{"formula": "β-phase Si₃N₄ (0001) surface functionalized with NH₂ at 6.0 groups/nm² and NH at 6.0 groups/nm²", "case": "etch step (*N)2ZrF2 + HCl(g) → (*N)ZrClF2 + *NH (HCl breaking the Zr-N back bond; once the site has reacted with 1 HF; Zr in place of the reacting Si atom; the site also has a dative bond to *NH; the site also has a dative bond to *NH2), supercell cross-section 1.50 nm²", "xc": "rev-vdW-DF2//r²SCAN+rVV10", "remark": "not checked against measurements; a proton is already shared or passed in the adsorbed state", "E_ads of the reactant (negative if bound) [eV]": -1.12}
{"formula": "Si(111) capped by a monolayer of Cl, one on each topmost Si", "case": "etch step (*Si)2SiCl2 + F2(g) → (*Si)SiCl2F + *SiF (F2 breaking the Si-Si back bond; once the site has reacted with 1 Cl2), 1.15 nm^2 surface supercell", "xc": "HSE06-D3(BJ)//r²SCAN+rVV10", "remark": "not checked against measurements; an adsorbed atom starts beneath the surface; includes the strain of a crowded layer", "reactant adsorption energy before reaction (negative means binding) [eV]": 0.00}
{"formula": "hydroxylated α-Al2O3(0001), with 15.3 bridging OH per nm²", "case": "reaction Co(CO)3(NO) → Co(CO)2(NO)* + CO (neutral ligand's displacement), 1.37 nm² cell", "xc": "RPBE//r²SCAN+rVV10", "remark": "not checked against measurements", "reactant adsorption energy (negative if bound) [eV]": 0.34, "E_rxn (separated products vs. separated reactants) [eV]": 1.24, "energy of the separated products relative to the separated reactants, at the best site found [eV]": 1.24, "energy of the adsorbed products relative to the separated reactants, before desorption [eV]": 1.32, "E_des of the gaseous product [eV]": -0.08}
{"formula": "OH-functionalized amorphous SiO₂ at 4.1 OH/nm²", "case": "etch step (*O)3SiF + PF5(g) → (*O)2SiF2 + *OPF4 (PF5 breaking the Si-O back bond), Si site with initial bond lengths Si-F 1.58 Å and Si-O 1.60, 1.61, 1.63 Å, breaking the 1.60 Å bond, 1.45 nm² cell", "xc": "HSE06-D3(BJ)//r²SCAN+rVV10 with a ωB97M-V cluster correction", "remark": "not checked against measurements; one patch of a glass that a learned potential made; one site of one small amorphous model; the reference surface relaxed to a lower form; the surface is metastable, as it has a lower form", "E_ads of the reactant (negative if bound) [eV]": -0.45, "energy of the product state with respect to the non-interacting reactants [eV]": 0.10}
{"formula": "clean β2(2×4) reconstruction of InAs(001)", "case": "reaction In(CH3)3(g) → In(CH3)2* + CH3* (dissociative adsorption) at the two atoms of one dimer (bare As and bare As), at a top dimer, A_cell = 2.96 nm²", "xc": "rev-vdW-DF2//r²SCAN+rVV10", "remark": "not checked against measurements", "reactant adsorption energy (negative if bound) [eV]": -0.62, "overall reaction energy, from the separated reactants to the product [eV]": -1.33}
{"formula": "hexagonal La₂O₃(0001) hydroxylated to 10.0 OH/nm²", "case": "reaction O-La(iPrCp)2* + H2O → O-La(iPrCp)(OH)* + iPrCpH (co-reactant's ligand exchange; following O-H* + La(iPrCp)3 → O-La(iPrCp)2* + iPrCpH; the grafted La is bonded to one O and two OH of the surface), periodic surface cell, 1.20 nm²", "xc": "RPBE//r²SCAN+rVV10", "remark": "not checked against measurements", "reactant adsorption energy (negative if bound) [eV]": -0.17, "E_rxn (separated products vs. separated reactants) [eV]": -0.24, "energy of the separated products relative to the separated reactants, at the best site found [eV]": -0.53, "energy of the adsorbed products relative to the separated reactants, before desorption [eV]": 0.13, "E_des of the gaseous product [eV]": -0.37}
{"formula": "(2×1)-reconstructed Si₀.₅Ge₀.₅(100) surface with each dimer atom terminated by one hydrogen atom", "case": "etch step (*Ge)(*Si)Ge(OH)2 + H2O(g) → (*Ge)Ge(OH)3 + *SiH (H2O breaking the Ge-Si back bond; once the site has reacted with 1 H2O), at the Ge initially bonded to O at 1.79 and 1.80 Å, Si at 2.40 Å and Ge at 2.44 Å, breaking its 2.40 Å bond, 1.22 nm² cell", "xc": "HSE06-D3(BJ)//r²SCAN+rVV10 with a ωB97M-V cluster correction", "remark": "not checked against measurements; one random arrangement of the alloy", "E_ads of the reactant (negative if bound) [eV]": -0.45, "energy of the product state with respect to the non-interacting reactants [eV]": -0.03}
{"formula": "H-covered (0001̄) surface of GaN", "case": "reaction B(C2H5)3(g) + H* → B(C2H5)2* + C2H6(g) (exchange with a surface group; the molecule's C atom bonds to the surface group's H atom, and the rest of the molecule stays on the surface) at a surface N atom, θ_H = 0.75 ML, cell area 1.05 nm²", "xc": "HSE06-D3(BJ)//r²SCAN+rVV10", "remark": "not checked against measurements", "reactant adsorption energy (negative if bound) [eV]": -0.80, "E_rxn (separated products vs. separated reactants) [eV]": -1.07, "energy of the adsorbed products relative to the separated reactants, before desorption [eV]": -1.44, "E_des of the gaseous product [eV]": 0.37}
{"formula": "Ge(100)-(2×1) with 0.5 ML OH and 0.5 ML H, one of each per dimer, every OH on the same side of the dimer row", "case": "reaction O-H* + Ta(NMe2)5 → O-Ta(NMe2)4* + HNMe2 (first ligand exchange), periodic surface cell, 1.28 nm²", "xc": "HSE06-D3(BJ)//r²SCAN+rVV10", "remark": "not checked against measurements", "reactant adsorption energy (negative if bound) [eV]": -1.02, "E_rxn (separated products vs. separated reactants) [eV]": -1.44, "energy of the separated products relative to the separated reactants, at the best site found [eV]": -1.69, "energy of the adsorbed products relative to the separated reactants, before desorption [eV]": -2.30, "E_des of the gaseous product [eV]": 0.87}
{"formula": "adsorbate-free TiN(100)", "case": "reaction SiH3(NiPr2) → SiH3* + NiPr2* (dissociative adsorption), periodic surface cell, 1.16 nm²", "xc": "r²SCAN+rVV10", "remark": "not checked against measurements; its electronic state is in doubt", "reactant adsorption energy (negative if bound) [eV]": -1.69, "overall reaction energy, from the separated reactants to the product [eV]": -0.35}
{"formula": "hydroxylated m-ZrO₂(1̄11) with 4.5 bridging OH per nm²", "case": "reaction O-H* + Sn(NMe2)4 → O-Sn(NMe2)3* + HNMe2 (first ligand exchange), slab area 1.33 nm² per cell", "xc": "rev-vdW-DF2//r²SCAN+rVV10", "remark": "not checked against measurements; includes a rearrangement of the surface", "E_ads before reaction (negative = bound) [eV]": -1.85}
{"formula": "hydroxylated bixbyite In₂O₃(111) with 3.4 bridging OH/nm²", "case": "reaction O-H* + SnCl4 → O-SnCl3* + HCl (first ligand exchange), periodic surface cell, 1.78 nm²", "xc": "ωB97M-V//r²SCAN+rVV10", "remark": "not checked against measurements", "reactant adsorption energy (negative if bound) [eV]": -1.92, "E_rxn (separated products vs. separated reactants) [eV]": -0.41, "energy of the separated products relative to the separated reactants, at the best site found [eV]": -0.62, "energy of the adsorbed products relative to the separated reactants, before desorption [eV]": -0.79, "E_des of the gaseous product [eV]": 0.38}
{"formula": "clean rutile GeO₂(110) surface", "case": "etch step COF2(g) → COF (on 1 O) + F (on 1 Ge) (COF2 breaking its C-F bond), supercell cross-section 1.07 nm²", "xc": "rev-vdW-DF2//r²SCAN+rVV10", "remark": "not checked against measurements; sensitive to the slab's thickness", "E_ads of the reactant (negative if bound) [eV]": -0.62, "energy of the product state with respect to the non-interacting reactants [eV]": -1.34}
{"formula": "pristine anatase TiO₂(001)", "case": "etch step *TiCl3 + HCl(g) → *TiCl3-Cl + H (on 1 Cl) (HCl splitting its H-Cl bond; once the site has reacted with 3 HCl), 1.28 nm^2 surface supercell", "xc": "r²SCAN+rVV10", "remark": "not checked against measurements; the surface is metastable, as it has a lower form", "reactant adsorption energy before reaction (negative means binding) [eV]": -0.47}
{"formula": "GaN (101̄0) surface, otherwise clean", "case": "reaction NH3(g) + CH3* → NH2* + CH4(g) (exchange with a surface group; the molecule's H atom bonds to the surface group's C atom, and the rest of the molecule stays on the surface) at a surface In atom next to N, neighbouring N site occupied by H, cell area 1.32 nm²", "xc": "RPBE//r²SCAN+rVV10", "remark": "not checked against measurements", "reactant adsorption energy (negative if bound) [eV]": -0.93, "E_rxn (separated products vs. separated reactants) [eV]": -0.52, "energy of the adsorbed products relative to the separated reactants, before desorption [eV]": -0.41, "E_des of the gaseous product [eV]": -0.11}